Simulation summary

When a S substitutional on C in 3C-CSi (No. 216) (charge +2, no free-carrier scattering, 1e20 defects/cm³) is calculated with HSE06 (partly with r2SCAN force constants) + T-matrix and Boltzmann transport (remark: the same calculation in r2SCAN missed its lab check on dopants that give free carriers; the defect's scattering is probably a little low), the average inverse phonon lifetime due to defects at 2 THz is 0.064 ns⁻¹, the average inverse phonon lifetime due to defects at 3 THz is 0.38 ns⁻¹, the average inverse phonon lifetime due to defects at 4 THz is 1.6 ns⁻¹, the average inverse phonon lifetime due to defects at 6 THz is 24 ns⁻¹, the average inverse phonon lifetime due to defects at 8 THz is 140 ns⁻¹ and the average inverse phonon lifetime due to defects at 12 THz is 62 ns⁻¹.